Simulation summary

With DFT (r2SCAN), we obtain for Be impurity in Al (Fm-3m) (remark: this method missed its lab check on differences between solutes) an equilibrium vacancy-mechanism diffusion activation energy Q, measured from its lowest-energy site of 1.33 eV.
Calculations on Hf impurity in Zr (P63/mmc) with PBEsol on r²SCAN geometries (remark: the same calculation in r2SCAN missed its lab check on differences between solutes) yield an equilibrium vacancy-mechanism diffusion activation energy Q, measured from its lowest-energy site of 2.90 eV.
Calculations on K impurity in W (Im-3m) with DFT (r2SCAN) (remark: this method missed its lab check on differences between solutes) yield an equilibrium vacancy-mechanism diffusion activation energy Q, measured from its lowest-energy site of 4.72 eV.
With DFT (r2SCAN), we obtain for Be impurity in Mo (Im-3m) (remark: this method missed its lab check on differences between solutes) an equilibrium vacancy-mechanism diffusion activation energy Q, measured from its lowest-energy site of 4.40 eV.
With DFT (r2SCAN), we obtain for Ir impurity in Nb (Im-3m) (remark: this method missed its lab check on differences between solutes) an equilibrium vacancy-mechanism diffusion activation energy Q, measured from its lowest-energy site of 4.52 eV.
With RPBE on r²SCAN geometries, we obtain for Si impurity in Ag (Fm-3m) (remark: the same calculation in r2SCAN missed its lab check on differences between solutes) an equilibrium vacancy-mechanism diffusion activation energy Q, measured from its lowest-energy site of 0.92 eV.
With DFT (r2SCAN), we obtain for Sn impurity in Hf (P63/mmc) (remark: this method missed its lab check on differences between solutes) an equilibrium vacancy-mechanism diffusion activation energy Q, measured from its lowest-energy site of 3.39 eV.
With PBEsol on r²SCAN geometries, we obtain for Re impurity in Os (P63/mmc) (remark: the same calculation in r2SCAN missed its lab check on differences between solutes) an equilibrium vacancy-mechanism diffusion activation energy Q, measured from its lowest-energy site of 6.78 eV.
With PBEsol on r²SCAN geometries, we obtain for Ir impurity in Ru (P63/mmc) (remark: the same calculation in r2SCAN missed its lab check on differences between solutes) an equilibrium vacancy-mechanism diffusion activation energy Q, measured from its lowest-energy site of 5.57 eV.
Calculations on Na impurity in Ti (P63/mmc) with PBEsol on r²SCAN geometries (remark: the same calculation in r2SCAN missed its lab check on differences between solutes; this route is in doubt) yield an equilibrium vacancy-mechanism diffusion activation energy Q, measured from its lowest-energy site of 2.53 eV.
With optB86b-vdW on r²SCAN geometries, we obtain for dissolved Sc in Re (P63/mmc) (remark: the same calculation in r2SCAN missed its lab check on differences between solutes) an equilibrium vacancy-mechanism diffusion activation energy Q, measured from its lowest-energy site of 4.51 eV.